First-principles data

With PET-OMAD-S (machine-learned potential), we obtain for the (100) surface of Hf5N4 (space group I4/m) (10.6 Å film) a surface formation energy of 2.11 J/m2.
With DFT-r2SCAN, we obtain for the (110) face of monoclinic MgPb₄Se₅ (space group #12) (12.0 Å film) a surface formation energy of 0.40 J/m2.
Calculations on the (100) face of tetragonal ZnSb₂ (space group #96) (8.9 Å film) with r²SCAN+D3(BJ) (remark: doubtful: it includes the strain energy of another functional's geometry) yield a surface formation energy of 0.61 J/m2.
With DFT-PBEsol, we obtain for the (110) face of tetragonal FePt₄Zn (space group #123) (3.9 Å film) a surface formation energy of 2.26 J/m2.
Calculations on the (010) face of monoclinic Pb₃S₂Se (space group #11) (12.0 Å film) with MACE-MPA-0 (machine-learned potential) yield a surface formation energy of 0.13 J/m2.
With DFT-PBEsol, we obtain for the (001) surface of Y2GeAs (space group Cmcm) (7.9 Å film) a surface formation energy of 1.33 J/m2.
Calculations on the (100) face of tetragonal Y₅AsSb₄ (space group #139) (6.4 Å film) with DFT-PBEsol yield a surface formation energy of 1.26 J/m2.
Calculations on the (010) face of monoclinic Ti₂NiAs (space group #11) (3.6 Å film) with DFT-HSE06 (remark: doubtful: it includes the strain energy of another functional's geometry) yield a surface formation energy of 2.01 J/m2.
Calculations on the (110) face of full-Heusler TiMn₂Al (10.4 Å film) with DFT-PBEsol (remark: doubtful) yield a surface formation energy of 2.56 J/m2.
Calculations on the (100) face of tetragonal double perovskite Cs₂AgAuCl₆ (3.6 Å film) with MACE-MPA-0 (machine-learned potential) yield a surface formation energy of 0.13 J/m2.
With EAM (force field), we obtain for the (100) face of tetragonal Ta₂Ni₃ (space group #129) (7.8 Å film) a surface formation energy of 2.18 J/m2.
Calculations on the (100) face of tetragonal InAl₂P₂As (space group #119) (8.0 Å film) with BEEF-vdW (remark: doubtful: it includes the strain energy of another functional's geometry) yield a surface formation energy of 0.79 J/m2.
Calculations on the (111) face of fluorite neptunium dioxide (12.3 Å film) with MACE-MPA-0 (machine-learned potential) yield a surface formation energy of 0.90 J/m2.
Calculations on the (10-11) face of rhombohedral Zn₄Al (space group #166) (9.6 Å film) with DFT-HSE06 (remark: doubtful: it includes the strain energy of another functional's geometry) yield a surface formation energy of 0.78 J/m2.
Calculations on the (010) face of monoclinic FeSeS (space group #14) (13.8 Å film) with DFT-HSE06 yield a surface formation energy of 1.11 J/m2.
With DFT-r2SCAN, we obtain for the (10-10) face of trigonal MgAgCl₃ (space group #162) (22.7 Å film) a surface formation energy of 0.25 J/m2.
Calculations on the (100) surface of SrRuNiSi2 (space group I-4m2) (8.0 Å film) with DFT-PBEsol yield a surface formation energy of 1.60 J/m2.
With DFT-r2SCAN, we obtain for the (11-20) face of hexagonal Hf₄C₂AsSe (space group #187) (6.8 Å film) a surface formation energy of 2.22 J/m2.
Calculations on the (110) face of cubic PbNbF₆ (space group #225) (9.4 Å film) with DFT-r2SCAN yield a surface formation energy of 0.21 J/m2.
With DFT-HSE06, we obtain for the (100) surface of MgZn2Se3 (space group I-4m2) (8.1 Å film) a surface formation energy of 0.39 J/m2.
With DFT-HSE06, we obtain for the (11-20) face of trigonal GaAl₃N₂P₂ (space group #156) (3.5 Å film) (remark: doubtful: it includes the strain energy of another functional's geometry) a surface formation energy of 0.40 J/m2.
Calculations on the (11-20) surface of EuCdPb (space group P63mc) (5.0 Å film) with DFT-PBEsol yield a surface formation energy of 0.81 J/m2.
With DFT-PBEsol, we obtain for the (110) surface of post-perovskite MgGeO3 (space group Cmcm) (5.4 Å film) a surface formation energy of 1.25 J/m2.
Calculations on the (11-20) face of rhombohedral Y₄N₃ (space group #166) (6.9 Å film) with DFT-PBEsol yield a surface formation energy of 1.82 J/m2.